DFT results

Crystal; Symmetry; measured; Theory; Result
lambda-MnO2; -; MnO2 (phase not stated): density 5 g/cm³ (298 K), cohesive energy 1299.1 kJ/mol (298 K); DFT-r2SCAN; "theoretical density 4.49 g/cm3; cohesive energy 4.89 eV/atom"
hexagonal NaPbAs; P63mc; -; DFT-r2SCAN; "theoretical density 5.88 g/cm3; energy relative to competing phases -43 meV per atom; cohesive energy 2.64 eV/atom"
rhombohedral KSmTe2; R-3m; -; DFT-PBE; "theoretical density 4.94 g/cm3; energy relative to competing phases -127 meV per atom"
rhombohedral RbCrO2; R-3m; -; DFT-r2SCAN; "theoretical density 5.42 g/cm3; energy relative to competing phases 44 meV per atom; cohesive energy 4.50 eV/atom"
tetragonal Tl2NiMnCl6; P4/mmm; -; r²SCAN+U+rVV10; "theoretical density 5.19 g/cm3; energy relative to competing phases 24 meV per atom"
monoclinic FeHfTa2O8; P2; -; DFT-PBE; "theoretical density 8.37 g/cm3; energy relative to competing phases 39 meV per atom; cohesive energy 7.05 eV/atom"
tetragonal SrCdBi2; I4/mmm; density 8.35 g/cm³ (SrZnBi2 type, single crystal, X-ray density, X-ray diffraction); DFT-r2SCAN; "theoretical density 8.07 g/cm3; energy relative to competing phases -4 meV per atom; cohesive energy 2.44 eV/atom; electronic density of states at the Fermi level N(E_F) 0.21 per eV per atom"
tetragonal BaAcTeF3; P4/nmm; -; r²SCAN+rVV10; "theoretical density 6.74 g/cm3; energy relative to competing phases 129 meV per atom; cohesive energy 5.53 eV/atom"
tetragonal SnSi3S8; I-4; -; r²SCAN+rVV10; "theoretical density 2.61 g/cm3; cohesive energy 4.20 eV/atom"
triclinic Ag3Au5S4; P-1; -; r²SCAN+rVV10; "theoretical density 9.32 g/cm3; cohesive energy 3.50 eV/atom"
rock salt BeO; -; BeO (P63mc): density 2.9 g/cm³ (discontinuous fibre), cohesive energy 1175 kJ/mol, or 6.089 eV per atom (atomization energy of the solid, per formula unit); DFT-PBE; "theoretical density 3.43 g/cm3; energy relative to competing phases 485 meV per atom; cohesive energy 5.68 eV/atom"
double perovskite Ca2NiWO6; -; -; r²SCAN+U; "theoretical density 6.05 g/cm3; energy relative to competing phases -3 meV per atom"
cubic K2CuCrF6; Fm-3m; -; r²SCAN+U; "theoretical density 3.76 g/cm3; energy relative to competing phases 46 meV per atom"
orthorhombic Cs3TlSn4; Cmcm; -; DFT-PBE; "theoretical density 4.42 g/cm3; energy relative to competing phases 12 meV per atom; cohesive energy 2.35 eV/atom"
tetragonal YHfAs; I4/mmm; -; DFT-r2SCAN; "theoretical density 8.66 g/cm3; cohesive energy 5.48 eV/atom"
GdPaO4; I41/amd; -; DFT-r2SCAN; "theoretical density 9.52 g/cm3; cohesive energy 7.59 eV/atom"
orthorhombic ScPtAl; Pnma; -; DFT-PBE; "theoretical density 8.33 g/cm3; energy relative to competing phases -91 meV per atom; cohesive energy 5.51 eV/atom; electronic density of states at the Fermi level N(E_F) 0.50 per eV per atom"
cubic GdRh3B; Pm-3m; -; DFT-PBE; "theoretical density 10.56 g/cm3; cohesive energy 6.17 eV/atom; electronic density of states at the Fermi level N(E_F) 0.85 per eV per atom"
post-perovskite Mn2O3; Cmcm; Mn2O3 (phase not stated): density 5 g/cm³; r²SCAN+U; "theoretical density 5.51 g/cm3; energy relative to competing phases 96 meV per atom"
rhombohedral Sc4Ir5In; R-3m; -; DFT-PBE; "theoretical density 12.38 g/cm3; energy relative to competing phases -1 meV per atom; cohesive energy 6.40 eV/atom; electronic density of states at the Fermi level N(E_F) 0.09 per eV per atom"
cubic Cs2AlCrF6; Fm-3m; -; r²SCAN+U; theoretical density 4.70 g/cm3
tetragonal Sn; I41/a; "Sn (I41/amd): cohesive energy 3.12 eV per atom (sublimation energy); Sn (white, I41/amd): density 7.304 g/cm³ (293.15 K)"; DFT-r2SCAN; "theoretical density 6.29 g/cm3; energy relative to competing phases 101 meV per atom; cohesive energy 3.16 eV/atom; electronic density of states at the Fermi level N(E_F) 0.09 per eV per atom"
Co7Ge; P-6m2; -; DFT-r2SCAN; "theoretical density 9.16 g/cm3; cohesive energy 4.58 eV/atom; electronic density of states at the Fermi level N(E_F) 0.856 per eV per atom"
hexagonal TaOs3; P63/mmc; -; DFT-PBE; "theoretical density 20.57 g/cm3; cohesive energy 8.45 eV/atom; electronic density of states at the Fermi level N(E_F) 1.30 per eV per atom"